DFT results

OH-terminated α-cristobalite SiO₂(101) with 4.9 OH nm⁻² as single silanols, reaction O-SiH2I* + N2O → O-SiHI(OH)* + N2 (oxidant's insertion; following O-H* + SiH2I2 → O-SiH2I* + HI; the grafted Si is bonded to one O of the surface), 1.63 nm² supercell; r2SCAN+rVV10; length of the new silicon–oxygen bond in the reaction product: 1.60 Å; length of the new hydrogen–oxygen bond in the reaction product: 0.97 Å
P substituting for In near the interface of Al₂O₃ with In-terminated InP(001), IF 1, upper cation-terminated (001) InP face against Al₂O₃, depth 0.4 Å in InP, NN: 3 O, 2 P; HSE (remark: one site in one model; includes a wider rearrangement of the stack; a charge may be bound only by the small cell; this method missed its lab check); +2/0 trap level above the InP valence band edge: 1.15 eV; conduction band minimum of InP minus the (+2/0) charge transition level: 0.18 eV; ε(+2/0) − E_VBM, a-Al₂O₃: 2.86 eV; (+2/0) charge transition level below the CBM of amorphous Al₂O₃: 2.57 eV
cubic Sc2O3 [Ia-3], interstitial W; r2SCAN with HSE06 band edges (remark: a lower state may be missing; an unsure finite-size correction; a charge may not be stable; such peaks were too low in GaN); peak emission energy Eem for electron capture at charge +3 (if radiative): 2.22 eV
zircon (ZrSiO₄), N_{O}, spin magnetic moments of 1 and 2 μB in charge states +4 and +3, respectively; DD-r2SCAN (remark: it has rearranged away from the named sites; the same atoms are lower as another defect; one charge is never the lowest (negative U); one vibration describes it poorly; from an extrapolated curve; such values missed their lab check); S (q = +4, from the q = +3 geometry): 64
aqueous conversion of [Cr(C2H5O7P2)(OH)(H2O)3]⁻ (octahedral, quartet, ligand bound by 2 phosphoryl O, protonated at alcohol O and phosphoryl O) to [Cr(C2H4O7P2)(H2O)4]⁻ (octahedral, quartet, ligand bound by 2 phosphoryl O, protonated at alcohol O), balanced by liquid water; ligand, in any protonation state: 1-hydroxyethane-1,1-diphosphonate; ωB97M-V/SMD//B3LYP-D4 with no outer waters (remark: not checked against measurements); ΔG⦵ at 25 °C: 4.9 kJ mol⁻¹
clean Ir(111), ordered monolayer of the thiol C6H5F9S (R-SH → RS* + ½ H2, R = 1H,1H,2H,2H-perfluorohexyl), areal density 3.14 nm⁻², 2-molecule supercell; r2SCAN+rVV10 on rev-vdW-DF2 geometries (remark: not checked against measurements); bare-substrate work function: 5.64 eV
GaF3(01-12) at its fivefold site, reaction Ga* + 3 F* + 2 N2H4(g) → Ga vacancy + GaF3(N2H4)2(g) at a top Ga atom (originally bonded to 5 F), 2.01 nm² cell; ωB97M-V//r2SCAN+rVV10 (remark: not checked against measurements); overall reaction energy, normalised to the number of atoms removed: 1.81 eV
amorphous 1:3:6 indium-gallium-zinc oxide, Ga atom (bonded to 4 O; 3.80 Å from the defect) at an O vacancy (charge +2; the missing O was bonded to 1 Ga and 2 Zn; nearest metals Zn at 1.8 Å, Ga at 2.4 Å, Zn at 2.5 Å, Zn at 2.7 Å and Ga at 2.8 Å); r²SCAN (remark: such values missed their lab check; a learned potential made the glass; includes a lasting rearrangement of the glass); ⁷¹Ga NMR quadrupolar coupling parameter C_Q: 15.9 MHz; quadrupolar asymmetry parameter ηQ: 0.61
N diffusion along the coherent interface of Rh(111) with Ru(0001), matched at 1:1 surface cells, rotated by 0°, Ru strained by -0.6% and -0.6%; r²SCAN (remark: this method missed its lab check; an idealized interface); excess energy of N on a substitutional site over the most favorable N configuration there: 1.19 eV; energy difference between interstitial N and the most stable state of N there: 0.00 eV
amorphous Al2O3 on amorphous InGaZn4O7, O atom (bonded to 1 Ga at 1.89 Å and 3 Zn at 1.91 to 2.08 Å; 2.9 Å from the defect's centre; 3.8 Å into the amorphous InGaZn4O7 from the interface) at an O vacancy (charge 0; 1.0 Å into the amorphous InGaZn4O7 from the interface) in a stack; r2SCAN ΔSCF on HSE06 geometries (remark: atoms' shifts narrowly missed their lab check; one small model of the interface; includes a wider rearrangement of the stack; atoms move off their sites); O 1s CLS vs. mean BE inside defect-free a-InGaZn₄O₇: 0.44 eV
periodic (111) heterostructure of alternating SrZrO₃ and BaZrO₃ perovskite layers, cation planes per layer: 3 and 1 alternating, stress: 0, space group: P21, axes: pseudocubic, a ≤ b ≤ c; DFT-LDA (remark: not checked against measurements; the cell is polar, so this may be a frozen ferroelectric's response); polarization estimated from nominal ionic charges: 1.5 μC/cm²
NH2 adsorbed on Mo(321) precovered with 2.4 (Cp) per nm², 1.67 nm² cell; RPBE//rev-vdW-DF2 (remark: the same calculation in rev-vdW-DF2 missed its lab check on clean surfaces; the layer rearranges into a lower form than its reference; the clean surface's cell may differ in width); adsorption energy relative to that on the clean surface (positive = destabilized): 0.43 eV
3C-GaP, vacancy-assisted diffusion of substitutional arsenic on phosphorus sites, path: the lowest for long-range travel, charge -1; GGA-PBEsol (remark: not checked against measurements); barrier height for migration: 2.27 eV
reaction Al(CH3)2Cl* → Al(CH3)Cl* + CH3* on Al-terminated γ-TiAl(110) precovered with 17.5 F per nm², surface cell area 1.37 nm²; RPBE//rev-vdW-DF2 (remark: the layer has a lower arrangement that the search missed; the barrier may be too high, as the path starts above the reactants' lowest state; the surface itself rearranges; the search may have missed a lower arrangement of the layer; may include a further rebuilding of the surface; any barrier to entering the layer is left out; DFT didn't follow the whole path); transition-state level on the energy profile, with the gas-phase reactant as zero: 0.49 eV
the reaction Ta(CH3)3Cl2* → Ta(CH3)2Cl2* + CH3* on Si-terminated TaSi2(10-12) precovered with 6.5 I per nm², 1.53 nm² cell; harmonic transition-state theory on RPBE//rev-vdW-DF2 (remark: the surface itself rearranges; an adsorbed state may be short-lived; the layer rearranges into a higher form than its reference, and a lower one may exist; the search may have missed a lower arrangement of the layer; only an estimate, as no saddle converged; may be too fast, as any rise to the separated fragments isn't counted; the reactant is unbound in this method, so this means little); 200 °C forward rate constant, log10(k/s⁻¹): -19.8; 300 °C forward rate constant, log10(k/s⁻¹): -14.6; 400 °C forward rate constant, log10(k/s⁻¹): -11.0
gas-phase dissociation Ni(OH)(hfac) → Ni(hfac) + OH, hfac: hexafluoroacetylacetonato; PBE0-D3(BJ)//ωB97X-D3(BJ) (remark: not checked against measurements); BDE(0 K): 3.34 eV